Simulation summary

B$_{12}$SiC (R3m, no. 160) | PET-OMat-S (machine-learned potential) | volume per atom: 8 Å^3/atom
InAuNi$_{2}$ (P4/mmm, no. 123) | HSE | bulk modulus B$_{0}$: 157 GPa